r²SCAN run on ZrSrN₂ (space group P6₃/mmc, hexagonal) finished: heat of formation = -1.56 eV atom⁻¹
r²SCAN run on ordered Hf₀.₅Zr₀.₅ (space group Pnma, orthorhombic) finished: net spin moment = 0.00 μB/atom
an independent-particle absorption spectrum (r2SCAN, shifted to HSE06's gap) run on NaB₂AsO₆ (space group R3̄, rhombohedral), gap: HSE06, wavelength: 589, thickness: 500 finished: calculated optical absorption edge minus bandgap = 0.19 eV, refractive index n (λ = 589 nm) = 1.73, optical birefringence at 589 nm = 0.114
r2SCAN with spin-orbit coupling run on Pb₂RbSbTe (space group R3m, rhombohedral) finished: r²SCAN single-axis weight of the spin polarisation at the bottom of the conduction band = 50 %, valley splitting Δv of the valence band edge at the r²SCAN level = 0.000 meV
PBE run on Pt₂KGe₂ (space group I4/mmm, tetragonal) finished: ρ_calc = 8.20 g/cm³, energy relative to the most stable decomposition products = 15 meV per atom, cohesive energy Ec = 4.32 eV atom⁻¹, electronic DOS g(EF) = 0.57 per eV per atom
r2SCAN+rVV10 with independent particles and G0W0's gap run on NbNaTe₂ (space group P6̄m2, hexagonal) finished: ion-clamped dielectric constant within the independent-particle approximation (IPA) = 13.52, variation of the optical absorption onset with polarisation = 0.16 eV
r²SCAN run on Ti2TcB2 (space group P4/mbm) finished: atomic volume = 11.1 Å³/atom
HSE06+D3 run on ThMg2C2 (space group P-3m1) finished: atomic volume = 15.0 Å³/atom
r²SCAN run on ReScSi (space group P6̄2m, hexagonal) finished: ρ_calc = 9.09 g/cm³, energy relative to the most stable decomposition products = 55 meV per atom, cohesive energy Ec = 6.05 eV atom⁻¹, electronic DOS g(EF) = 0.80 per eV per atom
r²SCAN run on vacancy-ordered double perovskite Rb2SnBr6 (space group Fm-3m) finished: calculated Kane energy EP of the lowest direct interband transition = 0.00 eV
r²SCAN run on AlPdLi₂ (space group F4̄3m, cubic) finished: width of the spectral range with hyperbolic behavior = 0.00 eV, C*ab = 11, L* = 93, CIELAB a* = -3, b* = 11, minimum plasma frequency over polarization directions = 7.63 eV
r²SCAN run on AuLi₃O (space group Pm3̄m, cubic) finished: atomic volume = 12.1 Å³/atom